Calculated properties

Within r²SCAN+rVV10, F₅LiNa₄ (space group I4/m) (face: (0 0 1)) is found to have a {001} Wulff area fraction of 34 %.

Within r2SCAN, AlAuLi₂ (space group F4̄3m) is found to have a K0 of 71 GPa.

Within r2SCAN, BiC₆InNb₁₂Si₄ (space group P6̄) is found to have a heat of formation of -0.51 eV/atom.

Ba6Ga2O9 (space group I4/m) was studied in r2SCAN, where its V/N equals 18.0 A^3/atom.

Al₂S₄Sn (space group P4/n) was studied in r²SCAN+rVV10, where its V/N equals 22.7 A^3/atom.

A neutral N vacancy in CaInN (space group P4/nmm) was studied in r2SCAN, where its vacancy-induced Δμ_tot equals 0.00 Bohr magnetons.

Within G0W0@r²SCAN, AlC₄NSi₄ (space group Pmn2₁) is found to have a calculated Eg^dir (G0W0+SOC) of 2.73 eV and a calculated minimum direct gap minus fundamental gap from G0W0 with spin-orbit coupling of 0.05 eV.

a (130)-oriented GeN₆Ti₂Zn₃ surface (space group Cm) was studied in r2SCAN (remark: may be polar), where its E_surf equals 1.69 J/m2.

Within r2SCAN, Sr3SbI3 (space group I4132) is found to have a V/N of 43.2 A^3/atom.

Within r²SCAN+rVV10, Cl₃₉HK₈Sn₈Sr₈ (space group P1) is found to have a modulus of rigidity (G) of 14 GPa and a Young's modulus E of 35 GPa.

a (101)-oriented BaBiO₆TeTl surface (space group P4/nmm) was studied in r²SCAN+rVV10, where its E_surf equals 0.75 J/m2.

Within PBEsol, A15 GeTa₃ is found to have a V/N of 16.8 A^3/atom.

InNi₂Th₂ (space group Cmmm) was studied in r2SCAN, where its modulus of rigidity (G) equals 34 GPa and its Young's modulus E equals 91 GPa.

K₂SnTe₅ (space group I4/mcm) was studied in r²SCAN+rVV10, where its V/N equals 34.4 A^3/atom.

NaS₂Sb (space group P1) was studied in HSE06, where its heat of formation equals -0.72 eV/atom.

NbPo₂ (space group P6₃/mmc) was studied in r²SCAN+rVV10, where its modulus of rigidity (G) equals 18 GPa and its Young's modulus E equals 45 GPa.

ZrIrSb (space group F-43m) was studied in the study of doping limits (r²SCAN+rVV10, against HSE06's band edges), where its Fermi-level limit for hole doping, measured upward from the top of the valence band equals -0.45 eV and its n-type doping limit (E_CBM − EF) equals 0.06 eV.

Within r²SCAN+rVV10, γ-Cl₂Zn is found to have a net spin moment of 0.00 μ_B/atom.

The (001) surface of Cr3Nb9S16 (space group P21) was studied in r2SCAN, where its E_surf equals 1.26 J/m2.

CaMg₁₄PbTe₁₆ (space group Pmm2) was studied in r2SCAN, where its net spin moment equals 0.00 μ_B/atom.

Within r²SCAN+rVV10, NaSr2Mg2O2F5 (space group I4/mmm) is found to have a net spin moment of 0.00 μ_B/atom.

a (022̄7)-oriented ScTc₄Ti₂ surface (space group R3̄m) was studied in r2SCAN, where its E_surf equals 2.77 J/m2.

WAsPSe2 (space group P3m1) was studied in r²SCAN+rVV10, where its net spin moment equals 0.00 μ_B/atom.

a (101)-oriented FePt₂ surface (space group I4/mmm) was studied in r2SCAN, where its E_surf equals 2.10 J/m2.